Calculated properties

[r2SCAN meta-GGA] Hf6Zr4SnO21 (P-1): formation enthalpy = -3.60 eV/atom
[r2SCAN meta-GGA] V2O5 (P3112): shear modulus of elasticity = 19 GPa, modulus of elasticity in tension = 52 GPa
[r2SCAN meta-GGA] Nb4MoO13 (Pm): ρ_calc = 4.43 g/cm^3, cohesive energy = 6.49 eV/atom
[r2SCAN, without spin-orbit coupling, over all directions] Rh15Ir(BO3)16 (R-3): average electron effective mass = 2.30 m₀
[r2SCAN meta-GGA] B2AsP (Pna21), (010) surface: E_surf = 1.52 J/m2
[r2SCAN meta-GGA] chromium disilicide (I4/mmm): formation enthalpy = -0.27 eV/atom; vs experiment: CrSi2 (P6222): formation enthalpy -80 kJ/mol (298 K)
[r2SCAN meta-GGA] CsCl-type MgPd (Pm-3m), (211) surface: E_surf = 1.37 J/m2
[r2SCAN meta-GGA] CaNiSn (Pnma), elements: metals: ΔE for the lowest-energy site swap of two unlike atoms = 1.59 eV
[r2SCAN+rVV10] CaZn2As2 (P-3m1): bulk elastic modulus = 68 GPa
[r2SCAN meta-GGA] WMnIr2 (P4/mmm): maximum atomic magnetic moment μ_max = 3.59 μ_B, saturation magnetisation μ_0M_s = 0.00 T, modulus of the electron spin polarization P(E_F) = 0.00 %, energy advantage of parallel spin alignment over the best alternative arrangement = -312 meV per magnetic atom
[r2SCAN meta-GGA] Sc5Zr7Ni8Cu4Sn12 (Cm): magnetic moment per atom = 0.00 μB/atom
[DFT-LDA] Mg2HfTi2CN4 (R3m): magnetic moment per atom = 0.00 μB/atom
[DFT (PBEsol)] Y5NiBi2 (101) (Pnma), spin-paired calculation: E_surf = 1.04 J/m2
[r2SCAN+rVV10] Cu2Cd2Zn5GeS10 (C2): mean atomic volume = 19.9 Å^3/atom
[r2SCAN meta-GGA] ZnAlON (P3m1): ρ_calc = 4.63 g/cm^3, cohesive energy = 4.86 eV/atom
[a search for surface states (r2SCAN)] magnesium germanium phosphide (Pna2_1) (remark: may differ on a face or cut of like energy): calculated intrusion of empty surface bands into the bulk gap = 0.21 eV, calculated extent of occupied surface states into the band gap = 0.00 eV, calculated total extent of surface states into the band gap = 0.21 eV
[r2SCAN meta-GGA] K2VO3 (Cmce): formation enthalpy = -2.33 eV/atom
[r2SCAN+U] Ba4Mn3Th(PO4)8 (C2/m), (11-1) surface: E_surf = 0.64 J/m2
[HSE06 hybrid DFT] silver zinc tin sulfide (Pm): calculated minimum direct energy gap = 1.43 eV, bandgap calculated with spin–orbit coupling (SOC) = 0.96 eV
[r2SCAN meta-GGA] NaCd3O4 (Pm-3m) (remark: the magnetic order is undecided): maximum atomic magnetic moment μ_max = 0.16 μ_B, saturation magnetisation μ_0M_s = 0.08 T, modulus of the electron spin polarization P(E_F) = 30 %, energy advantage of parallel spin alignment over the best alternative arrangement = 3 meV per magnetic atom
[r2SCAN meta-GGA] Fe3B4 (112) (Immm): E_surf = 1.90 J/m2
[r2SCAN meta-GGA] CdAl2As2Te (Cmc2_1): calculated minimum direct energy gap = 1.92 eV
[r2SCAN meta-GGA] Mg2Hg8SeS9 (C2): electronic dielectric permittivity ε_el (r2SCAN meta-GGA) = 7.66
[r2SCAN+rVV10] TaVO4 (P-42_1m): ρ_calc = 7.48 g/cm^3, energy relative to competing phases = -41 meV per atom, cohesive energy = 7.11 eV/atom
[r2SCAN meta-GGA] Ac6MoO12 (R-3): magnetic moment per atom = 0.00 μB/atom
[r2SCAN meta-GGA] YBiTe (P4/nmm): shear modulus of elasticity = 33 GPa, modulus of elasticity in tension = 83 GPa
[r2SCAN meta-GGA] Pd3Se8 (P1): magnetic moment per atom = 0.00 μB/atom
[r2SCAN meta-GGA] LaTi3NbN5 (Pmm2): magnetic moment per atom = 0.00 μB/atom
[r2SCAN meta-GGA] K3NaRu2O8 (010) (C2/c): E_surf = 0.34 J/m2
[HSE06+D3] (NH4)8(ClO4)(IO4)7 (P1): magnetic moment per atom = 0.00 μB/atom
[r2SCAN meta-GGA] CaZr2N3 (P-3m1): shear modulus of elasticity = 147 GPa, modulus of elasticity in tension = 355 GPa
[the study of a defect in DD-RSH-CAM (with r2SCAN+rVV10's lattice and size correction)] alpha-tetraselenium tetranitride, interstitial H atom: defect acceptor level above the VBM (DD-RSH-CAM) = 3.28 eV, depth of the deepest CTL from the closest band edge (DD-RSH-CAM functional) = 1.56 eV, DD-RSH-CAM donor level of H_i below the conduction band minimum = 1.56 eV, H⁺ interstitial formation energy for E_F at the top of the valence band (DD-RSH-CAM, chemical potential set by H2 gas) = -1.76 eV